Task: estimate the r2SCAN+rVV10 result for Fr5HCl4 (Immm).
Answer: E_form -1.81 eV atom⁻¹

Q: What does r2SCAN+U give for Sr3Mn2UO9 (P-3m1)?
A: The net magnetic moment μ is 0.53 Bohr magnetons per atom.

Q: What does DFT (r2SCAN) give for Ca3Pd2Au4 (C2/m)?
A: The Bader volume averaged over Ca sites is 14.2 Å3, the Bader volume averaged over Pd sites is 24.0 Å3 and the Bader volume averaged over Au sites is 27.1 Å3.

Q: What does DFT (r2SCAN) give for Sc5Cu2Sb (I4/mcm)?
A: The imaginary part of the interband dielectric function at 0.5 eV is 59, the imaginary part of the interband dielectric function at 0.75 eV is 52, the imaginary part of the interband dielectric function at 1 eV is 40, the imaginary part of the interband dielectric function at 1.25 eV is 25, the imaginary part of the interband dielectric function at 1.5 eV is 19 and the imaginary part of the interband dielectric function at 2 eV is 11.

Q: What does DFT (r2SCAN) give for LaIn2Sn (P4/mmm)?
A: The E_form is -0.60 eV atom⁻¹.

Task: estimate the DFT (r2SCAN) result for SrLa2YS4 (P2/m).
Answer: La 5d orbital occupancy per atom 2.1, La 4f orbital occupancy per atom 0.2, La 4f-band center vs. EF (occupied states) -2.68 eV, Y 4d orbital occupancy per atom 2.0, S 3p orbital occupancy per atom 4.7 and S 3p-band center vs. EF (occupied states) -4.75 eV

Q: What does DFT (r2SCAN) give for Sr3IrO6 (P21/c)?
A: The Weiss temperature θW is -149 K.

Q: What does hybrid DFT (HSE06) give for Bi2HfF11 (Ibam)?
A: The calculated band gap including spin-orbit coupling is 0.00 eV.

Q: What does DFT (r2SCAN) give for RuIr (Pmma)?
A: The stiffness matrix element C44 is 214 GPa, the stiffness matrix element C55 is 120 GPa and the stiffness matrix element C66 is 121 GPa.

Task: estimate the DFT (r2SCAN) result for Ca4AuBi (P21/m).
Answer: hyperbolic spectral bandwidth Δ(ħω) 0.00 eV and average interband ε₂ between 800 and 2500 nm 27

Task: estimate the DFT (r2SCAN) result for Cu5Au6Si (Immm).
Answer: 400–700 nm absorption cross section per volume of a sphere in water in the small-particle limit 27 μm²/μm³ and 700–1350 nm absorption cross section per volume of a sphere in water in the small-particle limit 1.9 μm²/μm³

Task: estimate the DFT (r2SCAN) result for Ru2Zn2P (P4/mbm).
Answer: average volume per atom 14.4 Å³/atom

Q: What does r2SCAN shifted to the HSE06 gap give for nitratine (NaNO3) (R-3c)?
A: The static index of refraction (electronic only) is 1.56, the ε∞ is 2.43, the n(589 nm) is 1.58, the long-wavelength birefringence is 0.309, the birefringence at 589 nm is 0.331 and the constringence is 40.
In the lab, it shows a refractive index of 1.5 (nitratine, at 589 nm, mean refractive index) and a size of the birefringence of 0.251 (nitratite, at 589 nm, uniaxial negative).

Q: What does DFT (r2SCAN) give for Na2PuSnS4 (P2/m)?
A: The modulus of the Pu atomic spin moment with SO coupling is 4.40 μ_B.

Q: What does DFT (r2SCAN) give for Sc3RhIn2AlGe2 (Amm2)?
A: The imaginary part of the interband dielectric function at 3 eV is 19 and the imaginary part of the interband dielectric function at 5 eV is 9.2.

Task: estimate the DFT (r2SCAN) result for AgGaO2 (I-42d).
Answer: electron effective mass 0.23 m₀

Task: estimate the r2SCAN+rVV10 result for Rb2TeI4 (I4/mmm).
Answer: hole effective mass in the ab plane 3.0 m₀

Q: What does DFT (r2SCAN) give for Fe3ZnSb8 (P2/m)?
A: The N(EF) with SOC is 0.26 per eV per atom.

Q: What does DFT (r2SCAN) give for CuInAl (P4/nmm)?
A: The CIE L* is 82, the redness (a*) is -5, the CIELAB b* is -13 and the metric chroma C*ab is 14.

Task: estimate the r2SCAN+U+rVV10 result for Tl2MnIn2Cl6 (C2/m).
Answer: Tl 6s orbital occupancy per atom 1.9, DOS-weighted average of E − E_VBM over occupied Tl 6s states -4.35 eV, Tl 6p orbital occupancy per atom 0.8, Mn 3d orbital occupancy per atom 5.2, DOS-weighted average of E − E_VBM over occupied Mn 3d states -3.74 eV and In 5s orbital occupancy per atom 1.8

Task: estimate the DFT (r2SCAN) result for Sr3LaCu4O8 (Pmc21).
Answer: average volume per atom 13.8 Å³/atom

Q: What does DFT (r2SCAN) give for Mn5Fe5Si6 (Amm2)?
A: The net magnetic moment μ is 1.48 Bohr magnetons per atom.

Q: What does r2SCAN+rVV10 give for Cu2NiTe3 (P21/m)?
A: The mean atoms-in-molecules (AIM) charge on Cu is 0.21 e, the mean atoms-in-molecules (AIM) charge on Ni is -0.03 e and the mean atoms-in-molecules (AIM) charge on Te is -0.13 e.

Task: estimate the DFT (r2SCAN) result for CsGa7 (R-3m).
Answer: ħω_p 2.55 eV, rms band velocity at the Fermi level 5.30 ×10⁵ m/s, figure of merit ρ0λ 49.6 ×10⁻¹⁶ Ω m², lowest free-carrier plasma energy 0.96 eV, plasma frequency along the direction where it is highest 3.04 eV and resistivity–mean free path product along the best axis 35.9 ×10⁻¹⁶ Ω m²